F in an interstitial site at the N-terminated wurtzite-AlN(000-1)/NiAl(110) coincidence interface, Γ = 1/0.93 atoms/nm², 8:11 interface supercell, twisted by 12.4°, AlN lattice strained 3.7% and -2.7%; DFT (PBEsol) (remark: not checked against measurements; an idealized interface, with no sites tried inside the AlN); segregation energy at the most stable site, relative to an interstitial site in bulk NiAl (negative = favourable): -3.69 eV